First-principles data

GGA-PBEsol gives HfTi3O8 (space group Cmmm) (remark: without LO-TO splitting) a highest phonon wavenumber at q = 0 (without LO–TO splitting) of 799 cm^-1.